DFT results

Calculations on a vacuum-separated Hf0.5Zr0.5O2 (111) slab containing 6 cation layers and constructed from the monoclinic structure (space group P21/c) (alternating Hf and Zr planes, bare slab, 2 Y replacing Hf plus 1 O vacancy per 49 Å² in-plane cell, dopants in the topmost cation layer) with PBEsol on r²SCAN+rVV10 geometries (remark: the same calculation in r2SCAN+rVV10 missed its lab check) yield a dopant segregation energy E_seg referenced to the film's middle layers (negative when segregation is favoured) of -0.899 eV per Y.